{"compound": "vacant O site near the boundary between non-crystalline Al2O3 and non-crystalline InGaZnO4", "system": "5.1 Å into the amorphous InGaZnO4 from interface 1, at a site bonded to 2 Ga + 2 Zn, Fermi level at the VBM of amorphous InGaZnO4, against O2 molecules", "method": "r2SCAN", "remark": "one site in one model; includes a wider rearrangement of the stack; not converged with the cell's size; a lower structure may be missing; not checked against measurements", "formation energy (charge +2) [eV]": -0.50}
{"compound": "TiCl2(ads) on Si-terminated TiSi2(111), C54 phase", "method": "optB88-vdW//rev-vdW-DF2", "remark": "the same calculation in rev-vdW-DF2 missed its lab check; some starts fell apart, so it may be short-lived", "formation energy (against Ti(s), HCl(g) and H2(g)) [eV]": -3.69}
{"compound": "Mo(CH2CCH2)Cp(CO)2 adsorbed on Mo(321)", "method": "optB88-vdW//rev-vdW-DF2", "remark": "the same calculation in rev-vdW-DF2 missed its lab check", "formation energy (against Mo(s), CH4(g), H2O(g) and H2(g)) [eV]": 7.21}
{"compound": "C2H5 adsorbed on NiAl(110) exposing both Al and Ni atoms", "method": "optB88-vdW//rev-vdW-DF2", "remark": "the same calculation in rev-vdW-DF2 missed its lab check", "formation energy (against CH4(g) and H2(g)) [eV]": 1.41}